Task: estimate the PBEsol result for SrSbAsO6 (space group P312).
Answer: Voigt–Reuss–Hill shear modulus 53.20 GPa, VRH Young's modulus 137.2 GPa, c11 249.3 GPa, c12 111.9 GPa and c13 55.01 GPa